{"formula": "wurtzite Al0.83Sc0.17N with 33.3% Ga on the cation sublattice", "case": "zero pressure, one Al24Ga16Sc8N48 SQS", "xc": "r2SCAN+rVV10", "longitudinal sound velocity v33^D [km s⁻¹]": 8.79}
{"formula": "CH2CHCH adsorbed on the Al/Co-terminated CoAl(110) surface", "xc": "r2SCAN+rVV10//rev-vdW-DF2", "remark": "the same calculation in rev-vdW-DF2 missed its lab check; the slab's lower magnetic state isn't used", "formation energy relative to CH4(g) and H2(g) [eV]": 2.79}
{"formula": "amorphous InGaZnO4", "case": "In atom (bonded to 5 O; to 6 O without the defect; 2.32 Å from the defect) at an O vacancy (charge 0; the missing O was bonded to 3 In and 1 Ga; nearest metals Ga at 1.8 Å, In at 2.0 Å, In at 2.3 Å, In at 2.6 Å and Ga at 3.6 Å)", "xc": "r²SCAN", "remark": "such values missed their lab check, which had only other elements; a learned potential made the glass; it may ionize in a larger cell", "C_Q (e²qQ/h) of ¹¹⁵In [MHz]": 264, "quadrupole asymmetry parameter η": 0.31}
{"formula": "(101)-oriented α-cristobalite SiO2 with a single-silanol surface concentration of 4.9 × 10¹⁴ cm⁻²", "case": "surface O atom (bonded to H and Si, and to Hf of the adsorbate; level with the adsorbate-free surface's top heavy atom) beside reacted Hf(OiPr)4 (turned into C12H29HfO4 (with H from the slab, on O)), at a coverage of 0.61/nm²", "xc": "PBEsol ΔSCF on r2SCAN+rVV10 geometries", "remark": "its lab check passed, but had no case like this; other products may be lower", "O 1s XPS binding energy referred to the vacuum level of the surface before adsorption and calibrated to a single measured peak [eV]": 538.70, "EB(O 1s) − EB(substrate O 1s) [eV]": 0.76}
{"formula": "W-O scission by HOAc (aqueous, WO3 modeled as the cluster WO2(OH)-OWO2OH)", "case": "3 additional explicit waters, etchant concentration 1 mol L⁻¹, via initial coordination of the entering ligand to the metal, not the lowest route located", "xc": "ωB97M-V/SMD//B3LYP-D4", "remark": "this method missed its lab check; the metal has fewer neighbors than in many solids, so may react far more easily than its film; the metal may hold too few waters; ωB97M-V's barriers on metals are below measured ones; forms with a further bridge, which can be much lower, were left out", "largest free energy barrier at 25 °C measured from the reactants or any preceding minimum [kJ/mol]": 56.0}
{"formula": "N on O's site in amorphous In-Ga oxide (In:Ga = 3:1)", "case": "mean over sites", "xc": "r²SCAN", "remark": "a learned potential made the glass; not checked against measurements, and a related check on crystals missed; a single hole may be bound too weakly", "effective correlation energy U_eff [eV]": -0.08}
{"formula": "a-InGaZnO (In:Ga:Zn = 1:1:2)", "case": "In atom (bonded to 6 O; 3.15 Å from the defect) at an O vacancy holding one H (charge -1; as H on metal; the missing O was bonded to 1 In, 1 Ga and 2 Zn; nearest metals In at 1.7 Å, In at 2.1 Å, Zn at 2.2 Å, Ga at 2.7 Å and Zn at 3.2 Å)", "xc": "r²SCAN", "remark": "not checked against measurements; a learned potential made the glass; metals trap two of the electrons, and in HSE06 such forms are almost never as stable as charge +1; includes a lasting rearrangement of the glass; without the cell's charged background, about 0.2 eV higher per unit of positive charge; with the core hole its sign may differ", "ΔEB(In 1s, initial state) with respect to the pristine-film In average [eV]": 0.24, "initial-state In 1s core-level binding energy shift relative to the same atom in the defect-free structure [eV]": 0.41}
{"formula": "one zinc atom incorporated on the nickel sublattice of NiAl at 4.2 Å below the Al/Ni-terminated (110) face", "xc": "r2SCAN+rVV10 on rescaled rev-vdW-DF2 geometries", "remark": "the same calculation in rev-vdW-DF2 missed its lab check on pure metals", "E_f(Zn_Ni) vs. solid Zn and FM bulk Ni [eV]": 1.49}
{"formula": "monoclinic HfO2", "case": "H_i–S_O center, charge -1, on the O site with 3 Hf at 2.04 to 2.14 Å, atom: S with 5 Hf at 2.38 to 3.14 Å and 9 O at 2.62 to 3.07 Å, part of the defect", "xc": "r²SCAN", "S Bader charge q (ground state) [e]": -1.10}
{"formula": "(-111)-oriented β-ZrF4 surface", "case": "reaction Zr* + 4 F* + NH3(g) → Zr vacancy + ZrF4(NH3)(g) at a top Zr atom (originally bonded to 6 F), 1.80 nm² slab cell", "xc": "r2SCAN+rVV10", "remark": "not checked against measurements", "net reaction energy per atom removed [eV]": 1.69}
{"formula": "a-MoO3 with 4.1 OH/nm² (Mo native oxide model)", "case": "reaction MoOF4 → MoOF3* + F*, in-plane cell area 1.46 nm²", "xc": "HSE06-D3(BJ)//r2SCAN+rVV10", "remark": "r2SCAN+rVV10 missed its lab check on barriers; from a constrained structure, not a true saddle; one patch of a glass that a learned potential made", "activation barrier from the adsorbed state [eV]": 1.18, "ETS relative to the separated reactants [eV]": 0.32}
{"formula": "Re", "sg": "P6_3/mmc, no. 194", "case": "migration of the hydrogen interstitial, tunnelling ignored, orientation not specified", "xc": "r2SCAN + harmonic transition-state theory", "remark": "this method missed its lab check on activation energies", "diffusion isotope effect DD/DH (T = 100 °C)": 1.77, "diffusion isotope effect DD/DH (T = 400 °C)": 1.06, "diffusion isotope effect DD/DH (T = 800 °C)": 0.85}